Simulation summary

amorphous Al<sub>2</sub>O<sub>3</sub> film surface with an areal OH density of 7.2/nm², reaction O-H* + AlMe2(OiPr) → O-AlMe(OiPr)* + CH4 (AlMe2(OiPr) = isopropoxodimethylaluminium) at a full inhibitor layer of acetylacetone (enol) (bound by Hacac + OH* → C5H7O2* + H2O; 3.6 per nm²), less one molecule per cell,, 1.11 nm² cell, gas at 10 Pa | transition-state theory on ωB97M-V//r²SCAN+rVV10 (remark: not checked against measurements; one patch of a glass that a learned potential made; the slab has a lower form; with estimated vibrations) | log10 of the first-order rate constant for reaction of the adsorbed species, in s⁻¹, at 250 °C: 3.2